At the rev-vdW-DF2 level, the deposition of Ir(s) from IrF6(g) and 3/2 CH3OH(g), releasing 3/2 CO(g) and 6 HF(g) (remark: this method missed its lab check, putting depositions too far uphill) shows an electronic reaction energy of -3.62 eV, a reaction free energy with each gas at 1 bar (200 °C) of -7.26 eV, a reaction free energy with each gas at 1 bar (300 °C) of -7.96 eV and a reaction free energy with each gas at 1 bar (400 °C) of -8.66 eV.

At the DLPNO-CCSD(T)/CBS//B3LYP-D4 plus ωB97M-V/SMD solvation with no outer waters level, the ligand-exchange equilibrium [AsO2(OH)2]⁻ + C4H6O6 ⇌ [As(C4H3O6)(OH)3]⁻ + H2O in water (ligand, in any protonation state: L-tartrate) (remark: not checked against measurements, and ωB97M-V/SMD's mean absolute error on binding constants is 8.1 log units) shows a log10 of the equilibrium constant at 25 °C of -0.1.

At the binary-encounter-Bethe (BEB) theory on Hartree-Fock orbitals with an ωB97M-V threshold level, gaseous TeH(NMe2) (name: (dimethylamido)hydridotellurium) (remark: not checked against measurements) shows a total electron-impact ionization cross section at 10 eV of 0.541 Å², a total electron-impact ionization cross section at 12 eV of 1.44 Å², a total electron-impact ionization cross section at 15 eV of 2.99 Å², a total electron-impact ionization cross section at 20 eV of 5.84 Å², a total electron-impact ionization cross section at 30 eV of 9.78 Å² and a total electron-impact ionization cross section at 50 eV of 12.7 Å².

According to r2SCAN-D4//ωB97X-D3(BJ), the polar dissociation of an isolated FeI2(CO)2 molecule to FeI(CO)2⁺ and I⁻ by electron impact (remark: not checked against measurements; a ground state's spin is unsure) has a thermochemical threshold energy at 0 K of 7.02 eV.

According to PW6B95-D3(BJ)//ωB97X-D3(BJ), the gas-phase reaction Al(CH3CH(CH3)O)(CH3)2 + SiH3NHSiH3 → Al(CH3CH(CH3)O)(N(SiH3)2)(CH3) + CH4 (second reactant: a molecular model of an imide bridge; surface modeled: silicon nitride) (remark: not checked against measurements) has a reaction enthalpy at 298 K of -114.0 kJ/mol.

At the r2SCAN+rVV10 level, an isolated Mo adatom on Cu(100) whose top layer contains Zn at a fraction of 1/4 (remark: the added element's arrangement is assumed) shows a distance to the nearest Cu atom (at its lowest site) of 2.58 Å, a height above the clean surface's outermost atom (at its lowest site) of 1.88 Å, a Bader charge (at its lowest site) of 0.33 e and a magnitude of its Hirshfeld spin moment (at its lowest site) of 4.08 μB.

At the ωB97M-V//ωB97X-D3(BJ) level, gaseous CuMe2 (name: dimethylcopper) (remark: spin-contaminated) shows a C 2p share of the orbital emptied by vertical ionization of 68 %, a Cu 3d share of the orbital emptied by vertical ionization of 20 %, a C 2s share of the orbital emptied by vertical ionization of 5 %, a share of the orbital emptied by vertical ionization that lies outside the free atoms' occupied shells of 4 % and a root-mean-square radius of the orbital emptied by vertical ionization of 1.7 Å.

According to r2SCAN+rVV10, the reaction ZnEt2 → ZnEt* + Et* (dissociative adsorption) on uncovered Rh(111) surface (cell cross-section 0.99 nm² parallel to the surface) (remark: r2SCAN+rVV10's magnetism here may be an artefact) has a zero-point correction to the reaction energy (from the separated reactants to the product) of -0.05 eV.